DFT results

* F-43m ZnTe(110) on P-4m2 InGaSb2(100) [zincblende (110)], fit 2: r2SCAN+rVV10 W_sep 0.98 J/m2, shortest interatomic distance across the interface 2.62 Å, dipole at the interface 0.12 eV
* Rh(110) grown on Bi4Si3O12(110): r2SCAN+rVV10 (remark: this method failed a lab check: work of separation) W_sep 1.31 J/m2